Within DFT-PBEsol, an atomically thin sheet of ordered AlTe₀.₂₅Se₀.₅S₀.₂₅ (+4% in-plane uniaxial strain perpendicular to the shortest lattice vector) (remark: doubtful) is found to have an ionization energy of 5.28 eV.

Within DFT (r2SCAN), an atomically thin sheet of GeSSe (remark: doubtful) is found to have an ionization energy of 6.12 eV.

Within DFT-PBEsol, an atomically thin sheet of Bi₃Sb₃SeS₂Te₆ (biaxial in-plane strain ε = +0.8%) (remark: doubtful) is found to have an ionization energy of 5.05 eV.

Within HSE06@PBE, an atomically thin sheet of stannous oxide (in the unit cell of PbO) is found to have an ionization energy of 6.02 eV.

Within DFT-PBE, a sheet of PbCdBr4 (+1% biaxial strain in its plane) is found to have an ionization energy of 6.83 eV.

An atomically thin sheet of CdSiCl₆ was studied in SCAN, where its ionization energy equals 7.98 eV.

Within DFT (LDA), an atomically thin sheet of ordered MoS₁.₅Se₀.₅ (remark: doubtful) is found to have an ionization energy of 6.23 eV.

Within DFT (LDA), an atomically thin sheet of gold monobromide is found to have an ionization energy of 5.24 eV.

Within DFT-PBEsol, an atomically thin sheet of WSeTe (biaxial in-plane strain ε = +2.4%) (remark: doubtful) is found to have an ionization energy of 5.41 eV.

An atomically thin sheet of indium monosulfide (biaxial in-plane strain ε = -0.5%) was studied in rSCAN, where its ionization energy equals 6.01 eV.

Within WC, an atomically thin sheet of ZrSSe (in the unit cell of PtSSe) (remark: doubtful) is found to have an ionization energy of 5.49 eV.

A sheet of HfTiO6 was studied in DFT-PBEsol (remark: doubtful), where its ionization energy equals 8.03 eV.

Within hybrid DFT (HSE06), an atomically thin sheet of lead monoxide is found to have an ionization energy of 5.32 eV.

An atomically thin sheet of SnPbTe₂ was studied in DFT-PBEsol (remark: doubtful), where its ionization energy equals 4.30 eV.

An atomically thin sheet of In₂SbCl was studied in DFT (r2SCAN) (remark: doubtful), where its ionization energy equals 5.14 eV.

Within DFT-PBEsol, an atomically thin sheet of Bi₂ScSbTe₆ (remark: doubtful) is found to have an ionization energy of 5.52 eV.

Within DFT-PBEsol, a sheet of GeBi2Te4 (remark: doubtful) is found to have an ionization energy of 4.67 eV.

An atomically thin sheet of ordered WSe₁.₅S₀.₅ was studied in DFT-PBE (remark: doubtful), where its ionization energy equals 5.30 eV.

An atomically thin sheet of ordered HfS₀.₅Se₁.₅ was studied in r2SCAN+rVV10, where its ionization energy equals 6.10 eV.

Within DFT-PBE, an atomically thin sheet of ordered GeS₀.₅Se₀.₅ is found to have an ionization energy of 4.67 eV.

Within hybrid DFT (HSE06), an atomically thin sheet of CrGaBr₆ is found to have an ionization energy of 7.70 eV.

An atomically thin sheet of bismuth trisulfide was studied in DFT (r2SCAN), where its ionization energy equals 6.68 eV.

Within DFT-PBE, an atomically thin sheet of germanium monosulfide (biaxial in-plane strain ε = -0.75%) is found to have an ionization energy of 5.04 eV.

An atomically thin sheet of aluminum monoselenide was studied in DFT (LDA), where its ionization energy equals 5.31 eV.

Within DFT (LDA), an atomically thin sheet of BiInSTe₂ (remark: doubtful) is found to have an ionization energy of 5.08 eV.

Within DFT-PBEsol, an atomically thin sheet of tin(IV) selenide (biaxial in-plane strain ε = +3%) is found to have an ionization energy of 6.25 eV.

Within HSE06@PBE, a sheet of W3S5Se (+0.75% uniaxial strain along a shortest lattice vector) (remark: doubtful) is found to have an ionization energy of 5.69 eV.

An atomically thin sheet of molybdenum trichloride (biaxial in-plane strain ε = +3.6%) was studied in DFT-PBE (remark: doubtful), where its ionization energy equals 5.23 eV.

An atomically thin sheet of ordered In₀.₅Ga₀.₅Se₀.₇₅Te₀.₂₅ (biaxial in-plane strain ε = +1.5%) was studied in HSE06@PBE (remark: doubtful), where its ionization energy equals 5.81 eV.

An atomically thin sheet of Sb₂Se₂Te (biaxial in-plane strain ε = +1.6%) was studied in DFT-PBEsol (remark: doubtful), where its ionization energy equals 5.51 eV.

A sheet of NbWReS6 was studied in DFT-PBE, where its ionization energy equals 5.73 eV.

Within DFT-PBEsol, a sheet of In2Te3 (on the lattice of Sb2Te3) is found to have an ionization energy of 4.78 eV.